ZnSeO4·H2O (C2/c): calculated and measured properties

### Formation energy
| source | value | notes |
|---|---|---|
| GGA-PBE | -0.969 eV/atom | calculated |
| r²SCAN | -1.066 eV/atom | calculated |
| MACE-MPA-0 (machine-learned potential) | -1.145 eV/atom | calculated |
| r²SCAN+rVV10 | -1.105 eV/atom | calculated |
| measured | -993 kJ/mol for ZnSeO4(H2O), or -1.14 eV/atom | formation enthalpy |
| measured | -983.07 kJ/mol for ZnSeO4(H2O), or -1.1321 eV/atom | formation enthalpy, 298.15 K, solution calorimetry |